Simulation summary

a-GaZnO (Ga:Zn = 1:1), O atom (bonded to 3 Ga; 3.49 Å from the defect) at an O vacancy holding one H (charge -1; as H on metal; the missing O was bonded to 2 Ga and 1 Zn; nearest metals Ga at 1.2 Å, Ga at 1.8 Å, Zn at 2.1 Å, Ga at 3.4 Å and Ga at 3.7 Å) / DFT (r2SCAN) (remark: such values missed their lab check; a learned potential made the glass; metals trap two of the electrons) / electric quadrupole coupling constant C_Q of the O-17 nucleus: 4.21 MHz / η (EFG): 0.89
a-GaZnO (Ga:Zn = 5:1), O atom (bonded to 3 Ga at 1.84 to 1.87 Å), defect-free, melt-quenched sample 5 / HSE06 on r2SCAN geometries (remark: such values missed their lab check; a learned potential made the glass) / electric quadrupole coupling constant C_Q of the O-17 nucleus: 5.15 MHz
a-InZnO (In:Zn = 2:1), O atom (bonded to 2 In and 1 Zn; to 3 In and 1 Zn without the defect; 3.34 Å from the defect) at interstitial H (charge -1; as a hydroxyl; nearest metals Zn at 2.4 Å, In at 2.6 Å, In at 2.7 Å, Zn at 2.8 Å and In at 2.9 Å) / HSE06 on r2SCAN geometries (remark: such values missed their lab check; a learned potential made the glass; it may ionize in a larger cell; metals trap two of the electrons, and in HSE06 such forms are almost never as stable as charge +1; includes a lasting rearrangement of the glass) / electric quadrupole coupling constant C_Q of the O-17 nucleus: 3.61 MHz
a-InGaO (In:Ga = 2:1), O atom (neighbours Ga at 1.91 Å (which has 5 O), In at 2.00 Å (5 O), In at 2.11 Å (6 O); 2.51 Å from the defect) at interstitial H (charge -1; as H on metal; nearest metals In at 1.8 Å, In at 1.9 Å, In at 2.9 Å, In at 3.0 Å and Ga at 3.7 Å) / HSE06 on r2SCAN geometries (remark: such values missed their lab check; a learned potential made the glass; usually not the lowest form at this charge; the sign means little, as η is near 1) / electric quadrupole coupling constant C_Q of the O-17 nucleus: 4.80 MHz / η (EFG): 0.99
a-GaZnO (Ga:Zn = 2:1), O atom (neighbours Ga at 1.86 Å (which has 4 O), Ga at 1.92 Å (5 O), Zn at 1.97 Å (5 O), Zn at 2.16 Å (3 O); 3.04 Å from the defect) at an O vacancy with one H 2.0 Å away (charge -1; as H on metal; the missing O was bonded to 2 Ga and 2 Zn; the metals nearest to the vacant site are Ga at 1.5 Å, Zn at 1.6 Å, Ga at 2.0 Å, Zn at 2.7 Å and Zn at 2.8 Å) / DFT (r2SCAN) (remark: such values missed their lab check; a learned potential made the glass; metals trap two of the electrons; the sign means little, as η is near 1) / electric quadrupole coupling constant C_Q of the O-17 nucleus: 2.28 MHz / η (EFG): 0.96
a-InGaO (In:Ga = 1:5), O atom (bonded to 1 In and 2 Ga; 2.67 Å from the defect) (the higher in coupling of 2 such) at interstitial H (charge +1; as a hydroxyl; nearest metals Ga at 2.4 Å, Ga at 2.5 Å, In at 2.5 Å, Ga at 2.7 Å and Ga at 3.3 Å) / HSE06 on r2SCAN geometries (remark: such values missed their lab check; a learned potential made the glass) / electric quadrupole coupling constant C_Q of the O-17 nucleus: 6.81 MHz
amorphous In-Ga oxide (In:Ga = 3:1), O atom (bonded to 3 In and 1 Ga at 2.12 to 2.21 Å), defect-free, quenched sample 6 / HSE06 on r2SCAN geometries (remark: such values missed their lab check; a learned potential made the glass) / electric quadrupole coupling constant C_Q of the O-17 nucleus: -3.56 MHz
amorphous mixed oxide of indium, gallium and zinc in the atomic proportions 3:2:1, O atom (bonded to 2 In and 1 Zn; 3.59 Å from the defect) at an O vacancy (charge 0; the missing O was bonded to 1 In, 2 Ga and 1 Zn; nearest metals In at 1.6 Å, Ga at 1.6 Å, Ga at 2.7 Å, Zn at 3.1 Å and Ga at 3.2 Å) / HSE06 on r2SCAN geometries (remark: such values missed their lab check; a learned potential made the glass; the structure isn't a minimum in HSE06) / electric quadrupole coupling constant C_Q of the O-17 nucleus: 5.16 MHz
Ga₂O₃ with an amorphous structure, O atom (bonded to 3 Ga; 3.56 Å from the defect) at an O vacancy holding two H (charge +2; as one H on metal and a hydroxyl; the missing O was bonded to 3 Ga; nearest metals Ga at 1.7 Å, Ga at 2.1 Å, Ga at 2.9 Å, Ga at 3.3 Å and Ga at 3.4 Å) / LAK on r2SCAN geometries (remark: such values missed their lab check; a learned potential made the glass) / electric quadrupole coupling constant C_Q of the O-17 nucleus: -5.08 MHz
amorphous mixed oxide of indium, gallium and zinc in the atomic proportions 2:3:1, O atom (bonded to 1 In, 2 Ga and 1 Zn; 3.85 Å from the defect) at interstitial H (charge +1; as a hydroxyl; nearest metals Ga at 2.4 Å, Ga at 2.6 Å, In at 2.7 Å, Ga at 2.8 Å and Ga at 3.0 Å) / HSE06 on r2SCAN geometries (remark: such values missed their lab check; a learned potential made the glass; the sign means little, as η is near 1) / electric quadrupole coupling constant C_Q of the O-17 nucleus: -2.28 MHz
amorphous In-Ga oxide (In:Ga = 1:2), O atom (bonded to 1 In and 3 Ga; 3.71 Å from the defect) at interstitial H (charge -1; as H on metal; nearest metals Ga at 1.5 Å, Ga at 2.5 Å, Ga at 3.0 Å, Ga at 3.1 Å and Ga at 3.3 Å) / HSE06 on r2SCAN geometries (remark: such values missed their lab check; a learned potential made the glass; usually not the lowest form at this charge) / electric quadrupole coupling constant C_Q of the O-17 nucleus: 1.29 MHz
a-InZnO (In:Zn = 1:5), O atom (bonded to 4 Zn; 3.13 Å from the defect) at an O vacancy (charge +2; the missing O was bonded to 1 In and 2 Zn; nearest metals In at 2.1 Å, Zn at 2.3 Å, Zn at 2.4 Å, Zn at 3.1 Å and Zn at 3.1 Å) / DFT (r2SCAN) (remark: such values missed their lab check; a learned potential made the glass) / electric quadrupole coupling constant C_Q of the O-17 nucleus: -3.01 MHz / η (EFG): 0.77